Simulation summary

SrCd6As2 (space group P4/mmm) (at 3 GPa) was studied in OFR2 (remark: doubtful), where its density of states within about 0.2 eV of the Fermi energy equals 0.381 states/eV per atom.

NiCrSb2 (space group #194) (on the lattice of NiWSb2) was studied in HSE06, where its density of states within about 0.2 eV of the Fermi energy equals 0.414 states/eV per atom, its near-EF spin polarization equals -15.46 % and its highest spin moment of any atom equals 3.793 Bohr magnetons.

Within PBEsol, Sr2ZrPt3Sb4 (space group #115) (+1.2% biaxial strain in the (001) plane) is found to have a density of states within about 0.2 eV of the Fermi energy of 0.446 states/eV per atom, a strain-induced change in total energy of 2.060 meV atom⁻¹ and an average in-plane stress (tensile positive) of 1.169 GPa.

Within LDA, Cd7Al3 (space group #12) (remark: doubtful: the k-mesh, or the interpolation on it, may be too coarse) is found to have a density of states within about 0.2 eV of the Fermi energy of 0.342 states/eV per atom.

Within LDA (VWN), NiIn4Ag (space group #123) (+1.5% biaxial strain in the (001) plane) is found to have a density of states within about 0.2 eV of the Fermi energy of 0.420 states/eV per atom.

Within r2SCAN, Ir4AgCu (space group Amm2) (+1.2% uniaxial strain along [010]) is found to have a density of states within about 0.2 eV of the Fermi energy of 1.188 states/eV per atom, a strain-induced change in total energy of 1.865 meV atom⁻¹ and a uniaxial stress σ (positive in tension) of 2.936 GPa.

Within LDA (VWN), Nb7Mo (space group #123) is found to have a density of states within about 0.2 eV of the Fermi energy of 1.298 states/eV per atom.

Within OFR2, W4C3 (space group #166) (on the lattice of V4C3) is found to have a density of states within about 0.2 eV of the Fermi energy of 0.412 states/eV per atom.

Within sX-LDA, Ti3S4Te2 (space group P-3m1) is found to have a density of states within about 0.2 eV of the Fermi energy of 0.222 states/eV per atom.

A sheet of Ta3TeSeS4 was studied in r2SCAN (remark: doubtful), where its density of states within about 0.2 eV of the Fermi energy equals 0.574 states/eV per atom.

NbTiSnS6 (space group #156) was studied in LAK, where its density of states within about 0.2 eV of the Fermi energy equals 0.322 states/eV per atom.

Within LDA, rhombohedral LaCuO3 is found to have a density of states within about 0.2 eV of the Fermi energy of 0.276 states/eV per atom.

Within r2SCAN, V3Mn3Sb2 (space group #155) (remark: doubtful: a missing or small moment may come from starting with too little spin, or none) is found to have a density of states within about 0.2 eV of the Fermi energy of 0.917 states/eV per atom.

Within PBEsol, CrNbO3 (space group R-3) is found to have a density of states within about 0.2 eV of the Fermi energy of 0.445 states/eV per atom, a near-EF spin polarization of 13.96 % and a highest spin moment of any atom of 2.475 Bohr magnetons.

Within GAM, Mn3Co4Al (space group #65) (+1.5% biaxial strain in the (001) plane) is found to have a density of states within about 0.2 eV of the Fermi energy of 1.135 states/eV per atom, a near-EF spin polarization of -12.42 % and a highest spin moment of any atom of 3.068 Bohr magnetons.

Within WC, Mo3Ir4Co (space group #35) is found to have a density of states within about 0.2 eV of the Fermi energy of 1.041 states/eV per atom.